Within r2SCAN, NiGaAl [Pnma] is found to have a width of the energy range where the principal components of Re ε differ in sign of 0.00 eV and an average imaginary part of the interband relative permittivity (800–2500 nm) of 25.
Nb4Au [Fmmm] was studied in r2SCAN, where its absorptive part of the interband relative permittivity at 0.5 eV equals 109, its absorptive part of the interband relative permittivity at 0.75 eV equals 70, its absorptive part of the interband relative permittivity at 1 eV equals 52, its absorptive part of the interband relative permittivity at 1.25 eV equals 41, its absorptive part of the interband relative permittivity at 1.5 eV equals 36 and its absorptive part of the interband relative permittivity at 2 eV equals 21.